At the r²SCAN level, an orthorhombic Mo2Ni3Pd3W(100) slab in Ama2 (spin-restricted) shows an electron work function of 4.93 eV.
According to r²SCAN, a tetragonal BiCd2Pb3(103) slab in I41/amd has an electron work function of 3.96 eV.
According to r²SCAN, a hexagonal N3TaTi2(10-18) slab in P63/mmc has an electron work function of 3.55 eV.
According to r²SCAN, a cubic BLa3Sb(110) slab in Pm-3m has an electron work function of 2.14 eV.
According to r²SCAN, a hexagonal B2LaRu3(21-31) slab in P6/mmm has an electron work function of 3.46 eV.
At the r²SCAN level, the (011) surface of Nb2Fe2CoSi in Cmcm shows an electron work function of 3.89 eV.
According to r²SCAN, a tetragonal Al2Ni3Si3(203) slab in P4/nmm (spin-restricted) has an electron work function of 4.76 eV.
At the r2SCAN+rVV10 level, a hexagonal CsN5Zr4(0001) slab in P63/mmc shows an electron work function of 2.28 eV.
At the r²SCAN level, a tetragonal AgCu2Ti3(001) slab in P4/nmm shows an electron work function of 3.72 eV.
According to r²SCAN, a rhombohedral CoFe6Mn(12-38) slab in R-3m has an electron work function of 4.07 eV.
At the r²SCAN level, the (001) surface of Ba2Sc2GeO3 in P4/nmm shows an electron work function of 2.23 eV.
At the r²SCAN level, a triclinic Ni7PdSi8(001) slab in P-1 (spin-restricted) shows an electron work function of 4.79 eV.
According to r²SCAN, a hexagonal Sc2Y(20-21) slab in P6/mmm has an electron work function of 2.87 eV.
At the r²SCAN level, a monoclinic C5NZr6(131) slab in C2/m shows an electron work function of 3.53 eV.
According to r²SCAN, the (11-22) surface of Y7Ga16Bi in P6/mmm has an electron work function of 4.08 eV.
According to r²SCAN, the (01-15) surface of Mg2Ni3Ga in R-3m (no spin) has an electron work function of 4.15 eV.